First-principles data

SiBr2 on tetragonal WSi2(112) with Si termination was studied in detailed balance with unit sticking on optB88-vdW//rev-vdW-DF2 (remark: the same calculation in rev-vdW-DF2 missed its lab check on binding energies), where its log10 of the rate constant for desorption in s⁻¹ at 200 °C equals -5.8, its log10 of the rate constant for desorption in s⁻¹ at 300 °C equals -1.8 and its log10 of the rate constant for desorption in s⁻¹ at 400 °C equals 1.0.

Within detailed balance with unit sticking on r²SCAN+rVV10//rev-vdW-DF2, surface-bound AlH2Cl on aluminum-terminated Al3Ta(110) (remark: the same calculation in rev-vdW-DF2 missed its lab check on binding energies) is found to have a log10 of the rate constant for desorption in s⁻¹ at 200 °C of -7.5, a log10 of the rate constant for desorption in s⁻¹ at 300 °C of -3.2 and a log10 of the rate constant for desorption in s⁻¹ at 400 °C of -0.3.